Calculated properties

MgAg₂ (Cmcm, #63); r²SCAN; dNN(Mg–Ag): 2.84 angstrom